First-principles data

When N incorporated on the O sublattice (N_O) in NiTeO in P4/nmm, no. 129 (N doping level: 12.5%) is calculated with vdW-DF3-opt2, the near-Fermi-level density of states (DOS, window half-width ≈ 0.4 eV) is 0.696 states/eV per atom.
When neutral Cu in an interstitial position (Cu_i) in BaP2O4H4 in Ccce, no. 68 (44-atom supercell) is calculated with HSE06+D3(BJ), the calculated largest energy gap near the Fermi level is 3.102 eV, the calculated energy of the lowest unoccupied state relative to the highest occupied state is 1.361 eV, the net spin magnetization integrated over the cell is 1 μB and the largest local spin magnetic moment μ_spin is 0.058 μB.
When TaNbIn in I4mm is calculated with PBEsol (remark: without LO-TO splitting), the highest-frequency Γ mode without LO–TO splitting is 200 cm-1.
We ran MEAM (force field) on the Mn4Co3Ni (100) surface in I4/mmm, no. 139 (4.0 Å slab) and found that its γ_surf is 1.43 J/m2.
We ran r²SCAN on a neutral vacant N site (Va_N) (site 1 of 2) in Al2NP in P3m1, no. 156 (32-atom supercell) and found that its average outward movement of the atoms coordinating the defect site is 0.055 Å and its maximum change in position of a host atom is 0.223 Å.
We ran HSE06 on a neutral vacant O site (Va_O) (site 2 of 3) in RbSO2H in C2/m, no. 12 (supercell size: 40 atoms, reference: pure elements) (remark: doubtful: it includes the strain energy of another functional's geometry) and found that its formation enthalpy is 2.96 eV.
When Ti incorporated on the Nb sublattice (Ti_Nb) in NbCo7 in Fm-3m, no. 225 (site fraction 1/4) is calculated with GAM (remark: doubtful), the near-Fermi-level density of states (DOS, window half-width ≈ 0.4 eV) is 1.080 states/eV per atom, the spin polarisation in the vicinity of the Fermi level is -77.77 %, the net spin magnetization integrated over the cell is 38.54 μB and the largest local spin magnetic moment μ_spin is 2.039 μB.
We ran r²SCAN on the HfGa2 (100) surface in Cmmm, no. 65 (7.9 Å slab) and found that its avg. NN distance r_NN is 2.754 Å, its slab thickness between the outermost nuclei is 6.399 Å and its smallest interatomic separation is 2.705 Å.